Calculated properties

DFT (r2SCAN) predicts that PtSbAs (P2₁3) has a median energy of optical transitions of 2.415 eV.
DFT (r2SCAN) predicts that Li₆Co₄Ti₅Hf (Amm2) has a mean nearest-neighbour (NN) distance of titanium for a coordination number of 12 of 2.779 Å.
DFT-LDA predicts that a Sn atom occupying an In lattice site (Sn_In) (site 1 of 2) in AlIn₂As₃ (P6₃mc) (substituted fraction x = 1/16) (remark: doubtful: it includes the strain energy of another functional's geometry) has a substitution energy of 0.74 eV.
DFT (r2SCAN) gives a Si atom occupying an O lattice site (Si_O) (6-fold site) in orthorhombic perovskite potassium niobium oxide (substituted fraction x = 1/18) a length of lattice vector a of 3.952 Å, a lattice constant b of 5.971 Å, a c lattice constant of 5.968 Å, an average distance from the impurity site to its closest neighbour of 2.469 Å and a change in average atomic volume of 7.908 %.
hybrid DFT (HSE06) predicts that the (001) facet of Pt₂Ca₅ (C2/c) (11.2 Å slab) has a calculated VBM–CBM gap of 0.00 eV.
DFT (PBEsol) gives AlB₅P₄As₂ (P3m1) a calculated HOMO-LUMO energy gap ΔEHL of 0.072 eV.
r2SCAN+rVV10 predicts that a neutral Cs-on-Tl antisite in CsTlBr2 (R-3m) (28-atom cell, from the pure elements) (remark: doubtful: it includes the strain energy of another functional's geometry) has an E_form of -2.26 eV.
MACE-MPA-0+D3(BJ) (machine-learned potential) gives Ti₄PbCaBa₂O₁₂ (Fmm2) a cell volume per atom of 12.6 A^3/atom.
GW (G0W0 from r2SCAN) predicts that silver tricyanomethanide (Ima2) has a calculated largest Eg near the Fermi energy of 5.756 eV and a calculated HOMO-LUMO energy gap ΔEHL of 5.756 eV.
DFT (PBEsol) gives the (100) facet of Ti₂CoS₄ (C2/m) (5.5 Å slab) a vacuum work function of 3.36 eV.
DFT (r2SCAN) gives Cd substituting for Mg in Mg2Fe3Sn (R-3m) (1 in 8) (remark: doubtful: it includes the strain energy of another functional's geometry) a substitution energy of 0.42 eV.
r2SCAN+D4 gives the (11-20) facet of AlB₃N₄ (R3m) (6.7 Å slab) (remark: doubtful: it includes the strain energy of another functional's geometry) a surface energy σ of 1.73 J/m2.
PET-OMat-S (machine-learned potential) gives ordered Ag₂Te₀.₅S₂.₅ (I4/m) a cell volume per atom of 19.7 A^3/atom.
DFT (PBEsol) predicts that the (110) facet of PdNbTi₂ (P4/mmm) (9.0 Å slab) has a vacuum work function of 4.22 eV.
SG4 gives the (001) facet of AlGaTi (I4₁/amd) (12.0 Å slab) an electronic density of states near the Fermi level (within about 0.2 eV) of 0.480 states/eV per atom.
vdW-DF3-opt2 gives the (010) facet of Pd₃HfSc₂Ge₃ (Amm2) (5.8 Å slab) an electronic density of states near the Fermi level (within about 0.2 eV) of 0.665 states/eV per atom.
WC predicts that InCu₂Sc₂ (P4/mbm) has a calculated VBM–CBM gap of 0.00 eV.
DFT (r2SCAN) predicts that Ni₄CoFeS₈ (I-4m2) has a length of lattice vector a of 6.599 Å and a c lattice constant of 9.320 Å.
r2SCAN+D3(BJ)-ATM+SOC predicts that the (11-20) facet of GaCaLiF₆ (P312) (5.1 Å slab) has an E_vac − E_CBM of 2.59 eV.
HSEsol gives the (100) facet of SnNi₂Zr₂ (P4₂/mnm) (3.5 Å slab) a calculated VBM–CBM gap of 0.00 eV.
hybrid DFT (HSE06) predicts that LuYLi₂S₄ (I-4m2) has a hole effective mass (harmonic mean over directions) of 0.570 m_e, a highest Γ-point phonon frequency of the simulation cell of 304.6 cm-1 and an alloy formation enthalpy from the I41/amd parent compounds LiLuS₂ and LiYS₂ of 1.128 meV atom⁻¹.
PET-OMAD-S (machine-learned potential) gives the (10-10) surface of C14 Mg2Lu (P63/mmc) (15.4 Å film) a surface energy σ of 0.96 J/m2.
DFT (r2SCAN) predicts that a neutral Hf vacancy defect (Vac_Hf) (next to 2 Hf and 7 Ir) in CuIr₃Hf₄ (Pmm2) (32-site supercell) has an electronic density of states near the Fermi level (within about 0.4 eV) of 0.569 states/eV per atom.
hybrid DFT (HSE06) predicts that W₂Mo₂TiHfO₁₈ (I4mm) (remark: doubtful) has a magnetization M of 0.00 μ_B/atom.
hybrid DFT (HSE06) predicts that neutral Al on the Y site (Al_Y) in Sn₂Al₃RhY₃ (P31m) (relative to the pure elements, supercell of 27 atoms) (remark: doubtful: it includes the strain energy of another functional's geometry) has an E_form of 2.53 eV.
hybrid DFT (HSE06) gives the (11-20) surface of Mg2RhSi (P63/mmc) (10.4 Å film) a vacuum work function of 4.26 eV.
hybrid DFT (HSE06) gives a Ni atom occupying a Co lattice site (Ni_Co) in CoGd₂BaO₅ (Immm) (substituted fraction x = 1/4) a M_tot per cell of 67 Bohr magnetons and a highest spin magnetic moment among all atomic sites of 6.932 Bohr magnetons.
MS1 gives a neutral Ni vacancy in SrPtNiGa2 (P4/nmm) (30-atom cell) an electronic density of states near the Fermi level (within about 0.4 eV) of 0.490 states/eV per atom.
DFT (r2SCAN) gives a neutral Ge vacancy defect (Vac_Ge) (next to 2 Ge, 2 Mo, 3 Si and 3 W) in MoW₂Ge₃Si₃ (Cm) (relative to the pure elements, supercell of 27 atoms) an E_form of 1.80 eV.
r2SCAN+D4 gives the (100) facet of ordered InAs₀.₂Sb₀.₈ (I-4) (15.2 Å slab) a surface energy σ of 0.72 J/m2.
DFT (r2SCAN) gives Al₈Pt₅Ru₃ (Pm-3m) an imaginary refractive index (193 nm) of 1.383.
DFT (r2SCAN) predicts that the (010) facet of NiPtGe₂ (P2₁/m) (7.2 Å slab) has an electronic density of states near the Fermi level (within about 0.2 eV) of 0.491 states/eV per atom.